First-principles data

Formula	System	Functional	Remark	log10(R_Ru(0001)/R_SiOCH) for uptake at 150 °C
clean Ru(0001) vs. methylated amorphous SiO2 as a proxy for SiOCH, with Si-CH3 and OH densities of 2.8 and 1.4 nm⁻²	initial uptake of tricarbonyl(trimethylenemethane)ruthenium after the inhibitor thiophene (100 Pa; a layer with a one-molecule gap in each cell wherever it stays), at 10 Pa precursor	transition-state theory on rev-vdW-DF2//r2SCAN+rVV10 (no better than guessing on published processes)	this method missed its lab check on sticking probabilities; first steps on ideal surfaces, not a film's selectivity; one patch of a glass that a learned potential made; the slab may have a lower form; this approach missed its lab check on selectivity; uptake on Ru(0001) is rough; uptake on SiOCH may be too low	9.7